Calculated properties

* bare CoSi2(111), ending in a Si-Co-Si trilayer, full inhibitor layer of aniline (bound by aniline → C6H6N* + H*), 1.10 nm² cell, 3.6 molecules per nm²: r2SCAN+rVV10 average length of the N–Co bonds anchoring the molecules to the surface 2.12 Å, average length of the N–Si bonds anchoring the molecules to the surface 1.79 Å, mean fragment charge (Bader) for the largest adsorbed piece of a molecule -0.71 e, change in the surface-normal dipole moment per cell compared with the uninhibited surface, positive if its positive end is on the vacuum side 1.04 e Å